{"formula": "WReTe4", "case": "2D sheet", "xc": "LDA", "work function [eV]": 4.7}
{"formula": "Mn2VSbTe5", "case": "2D sheet, ε_biax = +2% in plane", "xc": "PBEsol", "remark": "doubtful", "work function [eV]": 4.9}
{"formula": "HfSnTe4", "case": "2D sheet", "xc": "PBEsol", "remark": "doubtful", "work function [eV]": 5.2}
{"formula": "hafnium silicon telluride (HfSiTe)", "case": "2D sheet", "xc": "HSE06", "remark": "doubtful: this k-mesh is coarse for a metal", "work function [eV]": 4.7}
{"formula": "TaSnSe4", "case": "2D sheet", "xc": "PBE", "work function [eV]": 5.3}
{"formula": "TaVNb2S8", "case": "sheet, +1.2% biaxial strain in its plane", "xc": "WC", "work function [eV]": 5.5}
{"formula": "TaWS2Se2", "case": "2D sheet, +0.8% in-plane uniaxial strain perpendicular to the shortest lattice vector", "xc": "PBE", "remark": "doubtful", "work function [eV]": 5.5}
{"formula": "hafnium diselenide (HfSe2)", "case": "2D sheet, cell parameters taken from HfS2", "xc": "PBEsol", "work function [eV]": 5.1}
{"formula": "PbGeSe2Te", "case": "2D sheet", "xc": "rVV10", "remark": "doubtful", "work function [eV]": 5.8}
{"formula": "FeVSe2Te2", "case": "2D sheet", "xc": "PBE", "remark": "doubtful", "work function [eV]": 4.2}
{"formula": "ZrSnSe2Te2", "case": "2D sheet", "xc": "PBEsol", "remark": "doubtful", "work function [eV]": 5.1}
{"formula": "carbon (C)", "case": "2D sheet, ε_biax = +1.2% in plane", "xc": "PBE", "remark": "doubtful", "work function [eV]": 4.3}
{"formula": "MoReS4", "case": "2D sheet, ε_biax = -1.5% in plane", "xc": "PBEsol", "work function [eV]": 4.5}
{"formula": "TaVSe2S2", "case": "sheet", "xc": "PW91", "remark": "doubtful", "work function [eV]": 4.8}
{"formula": "Ga2STe2", "case": "2D sheet", "xc": "PBEsol", "remark": "doubtful", "work function [eV]": 5.5}
{"formula": "CrNbSe4", "case": "2D sheet", "xc": "r2SCAN", "work function [eV]": 5.3}
{"formula": "vanadium disulfide (VS2)", "case": "2D sheet", "xc": "PBE", "work function [eV]": 5.9}
{"formula": "ZrMoS4", "case": "2D sheet", "xc": "PBEsol", "work function [eV]": 6.2}
{"formula": "niobium diselenide (NbSe2)", "case": "2D sheet, ε_biax = +1.5% in plane", "xc": "r2SCAN", "work function [eV]": 5.8}
{"formula": "GeIn2S2Te2", "case": "sheet", "xc": "PBEsol", "remark": "doubtful", "work function [eV]": 5.4}
{"formula": "Hf3VSe8", "case": "2D sheet, ε_biax = -0.8% in plane", "xc": "PBEsol", "remark": "doubtful", "work function [eV]": 5.2}
{"formula": "PbSTe", "case": "2D sheet", "xc": "HSE06", "remark": "doubtful: this k-mesh is coarse for a metal", "work function [eV]": 5.6}
{"formula": "WVTe4", "case": "2D sheet", "xc": "r2SCAN", "work function [eV]": 5.1}
{"formula": "CuSnO2", "case": "sheet", "xc": "PBEsol", "remark": "doubtful", "work function [eV]": 5.2}
{"formula": "TiSSe", "case": "sheet", "xc": "MS2", "remark": "doubtful", "work function [eV]": 5.4}
{"formula": "Ge4S4Te3Se", "case": "sheet", "xc": "PBEsol", "remark": "doubtful", "work function [eV]": 4.5}
{"formula": "HfTiSe2Te2", "case": "2D sheet", "xc": "PBE", "remark": "doubtful", "work function [eV]": 4.9}
{"formula": "Re2Se3S", "case": "2D sheet", "xc": "MS2", "remark": "doubtful", "work function [eV]": 4.5}
{"formula": "TiZrPTe2", "case": "2D sheet, +1.2% in-plane uniaxial strain perpendicular to the shortest lattice vector", "xc": "rSCAN", "work function [eV]": 5.2}
{"formula": "titanium ditelluride (TiTe2)", "case": "2D sheet", "xc": "HSEsol", "remark": "doubtful: this k-mesh is coarse for a metal", "work function [eV]": 4.9}
{"formula": "VSnSe4", "case": "sheet", "xc": "PBE", "work function [eV]": 5.4}
{"formula": "SnMoS4", "case": "2D sheet", "xc": "PBE", "work function [eV]": 6.0}